compound & case & method & remark & result \\
\hline
zincite (zinc(II) oxide) & Ga–vacancy complex (Ga_Zn–V_O), net spin moment: 1 μB for charge +2, 0 μB for charge +1 & r²SCAN & one charge is never the lowest (negative U); the pair isn't bound at some charges; one charge would lose its carrier to a band & total mass-weighted distortion ΔQ (+2/+1) 6.10 amu^½ Å; maximum ionic displacement between the +2 and +1 charge states 0.43 Å \\
β-Si3N4(0001) with 6.0 OH and 6.0 NH per nm² & Zr atom (bonded to 4 Cl, and to O of the surface) of intact adsorbed ZrCl4, coverage 0.67 per nm² & r2SCAN+rVV10 & the surface is metastable, as it has a lower form; a bond of the surface opens & minimum bond distance r_min(Zr–Cl) 2.35 Å; Zr-Cl bond length (max) 2.53 Å; adsorbate–surface Zr–O bond length 1.98 Å; Δz above the uppermost heavy atom of the adsorbate-free surface 2.0 Å \\